rhombohedral Nb₂V₃Al [R-3m], +2.4% biaxial strain in the (11-20) plane / HSE12s / computed band gap: 0.00 eV
orthorhombic Sr₂Ni₂Si₅Ge [Amm2] / r2SCAN / volume: 17.3 Å³ per atom
tetragonal Ru₂NiAl₂ [I4mm] / HSE06 / computed band gap: 0.00 eV
hexagonal Ca₂Zn₂SiGe [P-6m2] / PBEsol / formation energy: -0.52 eV per atom
Al3N2P [P3m1], +4.5% shear strain between [0001] and [11-20] / HISS (remark: doubtful) / computed band gap: 0.39 eV
hexagonal Hf₄AuGeN₂ [P-6m2] / WC / density of states within about 0.2 eV of the Fermi level: 0.360 states/eV per atom
rhombohedral cadmium selenide (CdSe) [R3m], -2% uniaxial strain along [1-100] / HSE06 / lowest optical phonon at the zone centre (negative if imaginary): 25.13 cm⁻¹
monoclinic potassium nitrite (KNO₂) [C2] / PBEsol (remark: doubtful) / hole mass (harmonic mean over directions): 5.952 m_e
hexagonal MgTi₄InN₂ [P-6m2] / PBEsol+DMFT / computed band gap: 0.00 eV
trigonal HfZr₃S₃Se₅ [P3m1] / HSE06+D3(BJ) / lowest optical phonon at the zone centre (negative if imaginary): 21.09 cm⁻¹
orthorhombic CaLaPtCu [Amm2] / r2SCAN / lowest optical phonon at the zone centre (negative if imaginary): 82.49 cm⁻¹
cubic V₃Fe [Pm-3n] / PBEsol (remark: without LO-TO splitting) / highest zone-center phonon: 368 cm⁻¹
monoclinic Nb₄VCrC₂N₄ [Cm] / HSE06 / volume: 10.0 Å³ per atom
cubic MgYScAl [F-43m] / r2SCAN / volume: 22.8 Å³ per atom
monoclinic Ba₂HgO₂Br₂ [C2/m], -1.2% uniaxial strain along [001] / HSE06 / computed smallest direct gap: 5.096 eV
NiAs-type magnesium selenide, -1.5% biaxial strain in the (0001) plane / MS0 / computed band gap: 3.07 eV; vs experimental value: unstrained MgSe (zinc blende, F-43m): band gap = 4.05 eV (300 K)